{"compound": "ordered Sn0.5Si0.5O2", "space_group": "C2, No. 5", "system": "(010) in-plane biaxial strain of +3%", "method": "MACE-MPA-0 (machine-learned potential)", "strain energy per atom [meV/atom]": 4.113, "half-trace of the in-plane stress tensor (compression negative) [GPa]": 1.121}
{"compound": "Ti2WNiSi4", "space_group": "Pm, No. 6", "system": "(001) in-plane biaxial strain of +1.2%", "method": "PET-OMat-S (machine-learned potential)", "strain energy per atom [meV/atom]": 2.352, "half-trace of the in-plane stress tensor (compression negative) [GPa]": 2.129}
{"compound": "AgCrTe2", "space_group": "R3m, No. 160", "system": "biaxially strained by +3% in the (0001) plane, cell otherwise fixed", "method": "SevenNet-l3i5 (machine-learned potential)", "strain energy per atom [meV/atom]": 14.88, "half-trace of the in-plane stress tensor (compression negative) [GPa]": 2.833}
{"compound": "Hf8N5", "space_group": "P-4m2, No. 115", "system": "uniaxial strain ∥ [001]: +2.4%", "method": "DFT (r2SCAN)", "remark": "doubtful", "strain energy per atom [meV/atom]": 6.986}
{"compound": "ordered Si0.5Ge0.5", "space_group": "R3m, No. 160", "system": "(0001) in-plane biaxial strain of +0.5%", "method": "DFT (PBE)", "strain energy per atom [meV/atom]": 0.602, "half-trace of the in-plane stress tensor (compression negative) [GPa]": 0.893}
{"compound": "ordered K0.5Na0.5MgAs", "space_group": "P4mm, No. 99", "system": "(100) in-plane biaxial strain of -1.5%", "method": "DFT (PBE)", "strain energy per atom [meV/atom]": 2.521, "half-trace of the in-plane stress tensor (compression negative) [GPa]": -1.055}
{"compound": "GaBAs2", "space_group": "R3m, No. 160", "system": "(0001) in-plane biaxial strain of +1.5%", "method": "DFT (PBEsol)", "strain energy per atom [meV/atom]": 4.696, "half-trace of the in-plane stress tensor (compression negative) [GPa]": 2.812}
{"compound": "β-NaFeO2-type MgSiN2", "system": "biaxially strained by +2.4% in the (010) plane, cell otherwise fixed", "method": "PBE+D3(BJ)", "strain energy per atom [meV/atom]": 14.12, "half-trace of the in-plane stress tensor (compression negative) [GPa]": 8.856}
{"compound": "Cs2SnBr2I4", "space_group": "Imm2, No. 44", "system": "uniaxial strain ∥ [001]: +1.6%", "method": "DFT (PBE)", "strain energy per atom [meV/atom]": 0.295, "axial stress under uniaxial loading (tensile positive) [GPa]": 0.134}
{"compound": "ordered Hf0.25Zr0.75Se2", "space_group": "P-3m1, No. 164", "system": "(0001) in-plane biaxial strain of -0.8%", "method": "PBE+D3(BJ)", "strain energy per atom [meV/atom]": 1.339, "half-trace of the in-plane stress tensor (compression negative) [GPa]": -1.119}
{"compound": "PdAu", "space_group": "R-3m, No. 166", "system": "(0001) in-plane biaxial strain of -0.5%", "method": "PET-MAD-S 1.6 (machine-learned potential)", "strain energy per atom [meV/atom]": 0.443, "half-trace of the in-plane stress tensor (compression negative) [GPa]": -0.851}
{"compound": "HfVSe4", "system": "sheet, +1% uniaxial strain along a shortest lattice vector, other dimensions held", "method": "PET-OMat-S (machine-learned potential)", "strain energy per atom [meV/atom]": 0.696, "uniaxial stress as force per unit width (positive for tension) [N/m]": 0.598}